Calculated properties

Task: estimate the DFT-r2SCAN result for F4 H1 Li5 (space group R-3m) ((0001)-plane biaxial strain: +1%).
Answer: lowest q = 0 optical phonon frequency ν_opt (minus sign if imaginary) 112.2 cm⁻¹, average high-frequency dielectric constant 2.229, n∞ (orientational average) 1.493 and Δn (ne − no) -0.041

Task: estimate the r2SCAN+SOC result for Al1 Cu1 Pt1 (space group P-3m1).
Answer: volume per atom 13.6 Å³ per atom

Q: What does PET-OMat-S (machine-learned potential) give for Ag2 Ti1 (space group P6/mmm)?
A: The polycrystalline shear modulus in the Voigt-Reuss-Hill approximation is 35.36 GPa, the Hill-averaged Young's modulus is 95.48 GPa, the structural energy difference relative to the P4/nmm form is 125.4 meV/atom, the Poisson's ratio (Voigt–Reuss–Hill average) is 0.350, the longitudinal wave velocity of the polycrystalline aggregate is 4.257 km/s and the polycrystalline transverse sound velocity is 2.044 km/s.

Task: estimate the optB88-vdW result for Cu1 La2 Si1 (space group Pmmm).
Answer: formation energy per atom -0.31 eV atom⁻¹

Q: What does PET-OMAD-S (machine-learned potential) give for Cs3 S2 Se2 Ta1 (space group Fmm2)?
A: The volume per atom is 37.4 Å³ per atom.

Task: estimate the DFT-r2SCAN result for Mg3 N6 Nb1 Ta2 (space group C2/m).
Answer: N(E) within ~0.4 eV of EF 0.305 states/eV per atom and mixing energy relative to MgTaN2 and MgNbN2 in the R-3m structure -5.598 meV/atom

Task: estimate the DFT-PBEsol result for Ga2 Ge5 La4 Si1 (space group C2).
Answer: formation energy per atom -0.76 eV atom⁻¹

Task: estimate the SG4 result for InAlS2 (space group C2/c).
Answer: volume per atom 22.8 Å³ per atom